Computed values

| compound | symmetry | functional | remark | cell volume per atom [Å3/atom] |
|---|---|---|---|---|
| Ti₂YN₃ | P3̄m1 | HSE | - | 10.7 |
| Cr₂La₂O₃S₂ | I4/mmm | r²SCAN | not the ground state | 16.5 |